Crystal & System & Theory & Remark & Shortest distance from the molecule's Zr to the surface's O [Å] & Shortest distance from the molecule's N to the surface's Zr [Å] & Shortest distance from the molecule's N to the surface's H [Å] & Elongation of the molecule's most stretched Zr-N bond on adsorption [%] & Net Bader charge of the adsorbed molecule [e] \\
\hline
hydroxylated m-ZrO2(-111) slab carrying 4.5 bridging OH per nm² & tetrakis(dimethylamido)zirconium adsorbed, surface cell area 1.33 nm² & r²SCAN+rVV10 & includes a rearrangement of the surface & 2.18 & 2.41 & 1.94 & 14 & 0.07 \\